Calculations on a Si substitutional on Zn paired with a Cu substitutional on Zn in wurtzite zinc monoxide (charge +1) with DFT-r2SCAN (remark: such values missed their lab check) yield an initial-state O 1s core-level binding energy shift relative to the pristine crystal for an atom 1.2 Å from the defect center of 0.71 eV, an initial-state O 1s core-level binding-energy shift relative to the perfect crystal (single atom 2.4 Å from the defect center, lower value of the 2 inequivalent sites at that distance) of 0.28 eV, an O 1s BE(defective) − BE(pristine), initial state only, single atom, higher-valued of 2 kinds of site at 2.4 Å from the defect centre of 1.33 eV, an initial-state O 1s core-level binding energy shift relative to the pristine crystal for an atom 2.5 Å from the defect center of -0.11 eV, an initial-state O 1s core-level binding energy shift relative to the pristine crystal for an atom 2.6 Å from the defect center of 1.28 eV and an initial-state O 1s core-level binding-energy shift relative to the perfect crystal (single atom 3.4 Å from the defect center, lower value of the 2 inequivalent sites at that distance) of 0.15 eV.
Calculations on gaseous CHF=CH⁻ (singlet, anion of: 2-fluorovinyl radical) with ωB97X-D3(BJ) yield a C–C interatomic distance of 1.311 Å, a shortest C–H bond distance of 1.089 Å, a maximum bond length d_max(C–H) of 1.104 Å and a C–F bond length of 1.475 Å.
Calculations on the Si-terminated C54-TiSi₂(111) surface with one Si atom at 0.6 Å depth replaced by Nb (axes a < b < c) with RPBE on rescaled rev-vdW-DF2 geometries (remark: the same calculation in rev-vdW-DF2 missed its lab check on pure metals; the clean surface is partly reconstructed) yield a ΔE_sub (Nb from Nb(s), Si to Si(s)) of 1.84 eV and an energy change on moving the impurity to this site from an equivalent site 4.4 Å below the surface of 0.43 eV.
Calculations on an O atom (bonded to Mo, and to Hf of the surface) of intact adsorbed MoO2Cl2 on clean monoclinic HfO₂(001) slab (coverage 0.95 per nm²) with HSE06 ΔSCF on r2SCAN+rVV10 geometries (remark: its lab check passed, but had no case like this; the surface is metastable, as it has a lower form; partly dissociated, with a bond stretched by over 18%; at best metastable, as a reacted form is lower; a bond of the surface opens) yield a BE(O 1s) relative to E_vac of the surface prior to adsorption (single-line experimental calibration) of 536.38 eV and an O 1s relative binding energy (substrate line set to zero) of 0.34 eV.
With transition-state theory on rev-vdW-DF2//r2SCAN+rVV10, we obtain for MoO2Cl2 adsorbed on H-terminated 4H-SiC(0001) (one H per surface Si atom) (0.98 nm² cell, gas at 10 Pa) (remark: not checked against measurements; on the hexagonally stacked one of this polytype's two terraces) a log10 of the equilibrium site occupancy (fraction of sites) by the intact molecule at 250 °C, neglecting reactions of -10.4.
With optB88-vdW//rev-vdW-DF2, we obtain for the reaction CH2CHCHCH2O* → CH2CHCHCHO* + H* on Rh(111) (remark: the same calculation in rev-vdW-DF2 missed its lab check) an activation barrier relative to the adsorbed reactant of 0.28 eV.
With r2SCAN on r2SCAN+rVV10 geometries, we obtain for an O atom (bonded to C and Hf; accepting an H bond from O; one of 4 alike) of intact adsorbed Hf(OEt)4 on hydroxylated α-Al2O3(0001), with 15.3 bridging OH per nm² (coverage 0.73 per nm²) a Bader charge on O in the ground state of -1.23 e, a QTAIM charge of O in the presence of the core hole, including the hole's charge of -0.72 e, an adsorbate's uptake of Bader electrons in response to core ionisation (overstates the charge transfer) of 0.10 and an initial-state O 1s CLS range over like atoms (max − min) of 0.18 eV.
With DFT-r2SCAN, we obtain for a Ga atom (neighbours O at 1.81, 1.84 and 1.88 Å; nearest metal Zn at 2.93 Å; 1.62 Å from the defect) with the most spin in its sphere at an O vacancy (charge +1; the missing O was bonded to 1 In, 1 Ga and 2 Zn; nearest metals Ga at 1.6 Å, Zn at 1.8 Å, In at 2.6 Å, Zn at 2.8 Å and Ga at 3.4 Å) in amorphous In-Ga-Zn-O (In:Ga:Zn = 1:3:2) (remark: a learned potential made the glass; this form is never the stable one in HSE06) a s-projected atomic spin population (PAW sphere) of 0.108 electrons, a n_p↑ − n_p↓ within the atomic PAW sphere of 0.114 electrons and a d component of the site-projected spin magnetisation (PAW sphere) of 0.004 electrons.
Calculations on interstitial Ru in rutile titanium(IV) oxide [P4₂/mnm, #136] with DD-RSH-CAM (remark: a lower state may be missing; less sure for a partly filled d or f shell; this method missed its lab check) yield an ε(2+/1+) − E_v of 3.49 eV and an E_c − ε(2+/1+) of 0.59 eV.
Calculations on interstitial Cr paired with B on a lattice site in diamond cubic elemental silicon [Fd-3m, #227] (charge 0, spin 5/2, about C3v symmetry, nucleus: Si with 4 Si at 2.36 to 2.41 Å and 1 Cr at 2.79 Å, 2.79 Å from the atom with the most spin, mean of 3 alike) with DFT-HSE06 (remark: the isotropic part lacks core polarization) yield a smallest-magnitude principal value of the ²⁹Si hyperfine tensor of 0.53 MHz, a ²⁹Si hyperfine parameter A_2 (principal values ordered by magnitude) of 0.98 MHz and a ²⁹Si principal hyperfine coupling constant of largest magnitude of -3.18 MHz.
With r2SCAN+rVV10, we obtain for a free-standing (01-11) film of 6 cation layers cut from hexagonal (P-3m1) La2O3 (indexed on a 3.9 × 3.9 × 6.1 Å cell, in-plane lattice relaxed, with areas as cut, bare) (remark: not checked against measurements) an average metal–oxygen bond distance for surface O bonded to 3 cations of 2.34 Å, a mean Bader charge q_B of μ_3-O at the surface of -1.36 e, an average metal–oxygen bond distance for surface O bonded to 4 cations of 2.35 Å, a mean Bader charge q_B of μ_4-O at the surface of -1.34 e, an average metal–oxygen bond distance for surface O bonded to 5 cations of 2.68 Å and a mean Bader charge q_B of μ_5-O at the surface of -1.44 e.
With r2SCAN-D4//ωB97X-D3(BJ), we obtain for the gas-phase dissociative electron attachment e⁻ + SiCl2(OMe2) → SiCl2⁻ + Me2O (remark: not checked against measurements) an E_th (thermochemical, 0 K) of -0.68 eV.